Simulation summary

the aqueous cleavage of the Si-O bond of Si(CH3)2-O in the ring Si(CH3)2O(SiH2O)3 (a cluster model of a low-k organosilicate) by acid hydrolysis with H3O⁺, 3 further explicit waters, etchant at 1 mol/L, associative path by ωB97M-V/SMD//B3LYP-D4 (remark: this method missed its lab check; a structure keeps a stray imaginary mode; probably too high, as the hydronium must stay beside the bond) => relative electronic energy of the adduct intermediate (separated reactants set to zero) 30.0 kJ mol⁻¹